DFT results

Within r2SCAN+rVV10, (Ca, Si)-codoped w-GaN with Ca on 16.7% and Si on 16.7% of cation sites (σ = 0, single SQS configuration, Ga32Ca8Si8N48) is found to have a mean Bader charge of Ga of 1.64 e, a mean Bader charge of Ca of 1.45 e, a mean Bader charge of Si of 3.12 e and a mean Bader charge of N of -1.86 e. Within B3LYP-D4/C-PCM, the third transition state in the aqueous cleavage of the Si-O bond of SiF2-O in the ring SiF2O(SiH2O)2 (a cluster model of strained SiO2) by water (helped by H3PO4) (3 further explicit waters, etchant at 1 mol/L, associative path; at this point: Si-O breaks and H transfer) is found to have a Si-O distance (bond to the leaving group) of 1.881 Å and a magnitude of the imaginary frequency of 664 cm-1. An N atom (bonded to 2 C, and to Zn of the surface) of intact adsorbed pyridine on am-InGaZnO4 with a surface OH concentration of 6.9 per nm² (areal coverage of 0.86 per square nanometer) was studied in PBEsol ΔSCF on r2SCAN+rVV10 geometries (remark: its lab check passed, but had no case like this; one small patch, and a learned potential made the glass; the surface is metastable, as it has a lower form; a bond of the surface opens), where its core-level N 1s binding energy (from the vacuum level of the adsorbate-free surface, calibrated to one measured line) equals 404.67 eV. Within r²SCAN, an In atom (bonded to 6 O; to 5 O without the defect; 3.38 Å from the defect) at an O vacancy (charge +2; the missing O was bonded to 4 In; nearest metals In at 1.8 Å, In at 2.3 Å, In at 2.7 Å, In at 2.7 Å and In at 3.4 Å) in amorphous In-Zn mixed oxide with a molar In-to-Zn ratio of 1:1 (remark: such values missed their lab check, which had only other elements; a learned potential made the glass; the structure isn't a minimum in HSE06; includes a lasting rearrangement of the glass) is found to have a quadrupole coupling C_Q of ¹¹⁵In of -262 MHz and a field-gradient asymmetry η of 0.30. CF3COOH/Si(100)-(2×1) with OH and H on opposite ends of each dimer and every OH on the same side of the row (molecular adsorbate, areal density 0.85 nm⁻²) was studied in r2SCAN+rVV10 (remark: at best metastable, as a reacted form is lower in r2SCAN+rVV10), where its shortest hydrogen bond (O-H···O, from the adsorbate's H to the acceptor) equals 1.56 Å, its largest change in O-H bond length on adsorption equals 0.049 Å, its largest change in C-O bond length on adsorption equals -0.038 Å and its largest change in C-F bond length on adsorption equals -0.009 Å. F_Se at the (111) intrinsic stacking fault in ZnSe (F-43m) (charge state +1) was studied in PBEsol on r2SCAN geometries (remark: not checked against measurements), where its segregation energy (on the site nearest the fault plane, negative if bound, from the side of the polar fault on which the guest's energy is lower) equals -0.012 eV and its segregation energy (on the lowest site near the fault, negative if bound, from the side of the polar fault on which the guest's energy is lower) equals -0.022 eV. Within PBEsol on HSE06 geometries, substitutional nitrogen on the oxygen site neighboring a missing oxygen atom (N_{O}–v_{O}) in β-Ga2O3 (charge +2, spin 1/2, on the O site with 4 Ga at a mean 2.01 Å and the O site with 3 Ga at a mean 1.87 Å, about C1 symmetry, nucleus: Ga with 3 O at 1.84 to 1.87 Å and 1 N at 1.89 Å, 1.89 Å from the atom with the most spin) is found to have a quadrupole coupling eQVzz/h of ⁶⁹Ga of 13.3 MHz and a net spin on the atom (in its Voronoi cell) of 0.001 electrons. zinc blende AlN with Gd on 41.7% of the cation sites (stress-free, one quasi-random Al28Gd20N48 cell) was studied in DFT-LDA (remark: not checked against measurements), where its energy relative to the wurtzite phase equals 81.3 meV per formula unit. Within HSE06 on r2SCAN geometries, an In atom (bonded to 6 O at 2.11 to 2.23 Å) in a-InGaZnO (In:Ga:Zn = 3:2:1) (quenched structure 2, no defects) (remark: such values missed their lab check, which had only other elements; a learned potential made the glass) is found to have a quadrupole coupling C_Q of ¹¹⁵In of -129 MHz. the gas-phase dissociative electron attachment e⁻ + Sb(CF3) → Sb + CF3⁻ was studied in CCSD(T)//ωB97X-D3(BJ) (remark: not checked against measurements), where its thermochemical threshold energy at 0 K equals 0.20 eV. Within LDA + Kubo-Greenwood on PBEsol geometries, a random distribution of W on the Ta sublattice of Ta2N (P-3m1) (c = 3.0/100 per lattice site, or 5% relative to Ta sites only, static ions, directional average) (remark: not checked against measurements; the extrapolation to zero broadening is over 20% unsure) is found to have a residual resistivity of 8.0 μΩ cm and a residual resistivity per defect concentration of 2.6 μΩ cm per % of sites. Within CCSD(T)//ωB97X-D3(BJ), the reaction GeBr2I(g) + e⁻ → GeBrI⁺(g) + Br(g) + 2e⁻ (remark: not checked against measurements) is found to have a thermochemical threshold energy at 0 K of 10.78 eV. a 2-atom manganese nucleus on the surface of monolayer MoS2 was studied in r2SCAN+rVV10 (remark: this method missed its lab check; reactions weren't searched for, so a lower one may exist), where its energy of a form that breaks surface bonds, relative to the lowest intact form equals -2.17 eV. Within r²SCAN, vacancy-trapped oxygen in W (Pm-3n) (energetically most favorable W site, O adjacent to 4 W) is found to have a shortest O-W distance of 2.08 Å and a distance of O from the nearest ideal W site (a vacated one) of 1.42 Å. Within ωB97M-V//ωB97X-D3(BJ), the reaction GeH(NH2)(g) + e⁻ → GeH⁺(g) + NH2⁻(g) + e⁻ (remark: not checked against measurements) is found to have a thermochemical threshold energy at 0 K of 10.75 eV. Within optB88-vdW//r2SCAN+rVV10, (ethylcyclopentadienyl)(pyrrolyl)ruthenium adsorbed on methylated amorphous SiO2 (a model of SiOCH), with 2.8 Si-CH3 and 1.4 OH per nm² (1.45 nm² cell) (remark: not checked against measurements; one patch of a glass that a learned potential made; the slab may have a lower form) is found to have a molecular adsorption energy (negative if bound) of -1.28 eV. Li2PdAl (F-43m) (r2SCAN-relaxed structure) was studied in PBEsol + Boltzmann transport with a constant mean free path (remark: the same calculation in r2SCAN missed its lab check; the mean Hall coefficient's sign depends on the scattering that is assumed), where its ordinary weak-field Hall coefficient at 295 K (negative if electron-like) equals -0.066 ×10⁻¹⁰ m³/C. Within HISS, an O vacancy with added F near the interface of amorphous HfO2 on amorphous In3GaZn2O8 (0.0 Å into the amorphous HfO2 from interface 2) (remark: one site in one model; includes a wider rearrangement of the stack; a lower structure may be missing; not checked against measurements) is found to have a passivation reaction energy (negative if exothermic) exchanging atoms with F2 molecules (Fermi level at mid-gap of amorphous In3GaZn2O8) of -3.31 eV and a passivation reaction energy (negative if exothermic) from HF, releasing 1/2 H2 (Fermi level at mid-gap of amorphous In3GaZn2O8) of -0.27 eV. Within scalar-relativistic r2SCAN, an isolated Re⁰–Au⁰ atom pair (putative electronic ground state) is found to have a highest occupied orbital energy (0.45 Å apart) of -4.53 eV, a highest occupied orbital energy (0.5 Å apart) of -3.35 eV, a highest occupied orbital energy (0.6 Å apart) of -3.88 eV, a highest occupied orbital energy (0.7 Å apart) of -4.97 eV, a highest occupied orbital energy (0.8 Å apart) of -5.04 eV and a highest occupied orbital energy (0.9 Å apart) of -5.04 eV. An O atom (bonded to 3 In; 2.96 Å from the defect) at an O vacancy holding two H (charge 0; as two H on metals; the missing O was bonded to 3 In and 1 Ga; nearest metals Ga at 1.9 Å, In at 2.3 Å, In at 2.6 Å, In at 2.6 Å and Ga at 3.3 Å) in a-InGaZnO (In:Ga:Zn = 2:1:2) was studied in LAK on r2SCAN geometries (remark: such values missed their lab check; a learned potential made the glass), where its quadrupole coupling C_Q of ¹⁷O equals 4.79 MHz. the gas-phase reaction SnF4(NH3) → SnF4 + NH3 was studied in a collision-limit estimate on ωB97M-V//PBE0-D3(BJ) (remark: not checked against measurements), where its log10 of an upper bound on the high-pressure rate constant in s⁻¹ (200 °C) equals 4.3, its log10 of an upper bound on the high-pressure rate constant in s⁻¹ (300 °C) equals 6.5 and its log10 of an upper bound on the high-pressure rate constant in s⁻¹ (400 °C) equals 8.0. LaRhGe2 (Cmcm) (geometry optimized at the r²SCAN level, axis convention c < a < b) was studied in LAK, where its ballistic conductance per area (across the (001) plane) equals 0.638 ×10¹⁵ S/m², its ballistic conductance per area (across the (100) plane) equals 0.557 ×10¹⁵ S/m², its ballistic conductance per area (across the (010) plane) equals 0.258 ×10¹⁵ S/m², its ballistic conductance per area (across the (110) plane) equals 0.546 ×10¹⁵ S/m², its ballistic conductance per area (across the (101) plane) equals 0.594 ×10¹⁵ S/m² and its ballistic conductance per area (across the (011) plane) equals 0.624 ×10¹⁵ S/m². the gas-phase dissociative electron attachment e⁻ + ZrEtCl2 → ZrEtCl⁻ + Cl was studied in B2GP-PLYP-D3(BJ)//ωB97X-D3(BJ) (remark: not checked against measurements; spin-contaminated), where its thermochemical threshold energy at 0 K equals 4.65 eV. Within PBE0-D3(BJ)//ωB97X-D3(BJ), WOF4 + CH3 → WOF3 + CH3F (abstraction, gas phase) (remark: the same calculation in ωB97M-V missed its lab check on transition metals' reaction enthalpies; strong spin-orbit coupling is left out) is found to have a reaction enthalpy at 298 K of 72.4 kJ/mol.